DFT results

Task: estimate the PBE result for a substitutional Sn impurity at the In site (next to 4 As) in In2GaAs2Sb [P3m1] (with 25% tin).
Answer: DOS within ~0.4 eV of E_F 0.195 states/eV per atom

Task: estimate the PBE result for a neutral Ga monovacancy (site 3 of 4) in Ga4Al2N5P [P3m1] (simulation box of 36 atoms).
Answer: DOS within ~0.4 eV of E_F 0.066 states/eV per atom

Task: estimate the PBEsol result for neutral antisite N on the As sublattice (site 1 of 3) in B2NAs [Pm] (simulation box of 24 atoms).
Answer: DOS within ~0.4 eV of E_F 0.166 states/eV per atom

Q: What does r²SCAN+D3(BJ) give for P substituting for As (site 2 of 3) in InAl5As6 [P-3m1] (1 in 18)?
A: The DOS within ~0.4 eV of E_F is 0.192 states/eV per atom.